Computed values

According to DFT-PBEsol, CSi3 (P3m1) (remark: doubtful) has a D(E) averaged from about 0.4 eV below to about 0.4 eV above EF of 0.154 states/eV per atom.

According to SCAN, Li2Si (R-3m) has a D(E) averaged from about 0.4 eV below to about 0.4 eV above EF of 0.181 states/eV per atom.